ScBiFe2O6 (space group R3), +4.5% biaxial strain in the (0001) plane, other dimensions held | DFT (PBEsol) (remark: doubtful: the run may have ended in a false, metastable or unconverged electronic or spin state) | magnetic moment 1.0 μB/atom
CoRu (space group #194) | rSCAN | magnetic moment 1.1 μB/atom
Sr5V2SbO10 (space group Cm) | PBE+U | magnetic moment 0.2 μB/atom
manganous chloride (MnCl₂) (space group #12), +2.4% equibiaxial strain in (001), other strain components zero | DFT-LDA | magnetic moment 0.0 μB/atom
cobaltous chloride (CoCl₂), two-dimensional (2D) nanosheet, uniaxial strain ε_yy = +2%, y in-plane and ⊥ shortest lattice vector | PBE+U | magnetic moment 1.0 μB/atom
TiTa₄Ni₃ (space group #140) | DFT (PBE) | magnetic moment 0.0 μB/atom
LuVO₃ (space group #221) | SCAN (remark: doubtful) | magnetic moment 0.4 μB/atom
WVS₄ (space group #187), uniaxial strain ε = +1% along [1-100] | DFT (PBE) | magnetic moment 0.1 μB/atom
Sr₃CdCrO₆ (space group #167) | PBE+U | magnetic moment 0.0 μB/atom
rhenium selenide sulfide (ReSeS) (space group #187), at the lattice parameters of WSeS | PBE+D3(BJ) | magnetic moment 0.0 μB/atom
Zr₃VN₄ (space group #221) | LAK | magnetic moment 0.0 μB/atom
CoAgNi (space group P3m1), -2.25% uniaxial strain along [0001] | DFT (PBEsol) (remark: doubtful) | magnetic moment 0.0 μB/atom
CoCrS2Br2, sheet | PBEsol+U | magnetic moment 0.8 μB/atom
Sr₂RuHfO₆ (space group #123) | revPBE | magnetic moment 0.0 μB/atom
ZnMn3O7 (space group R-3), +2% biaxial strain in the (0001) plane | DFT (PBEsol) | magnetic moment 0.8 μB/atom
Mn2Bi3O7 (space group Cmc21) | r2SCAN meta-GGA | magnetic moment 0.8 μB/atom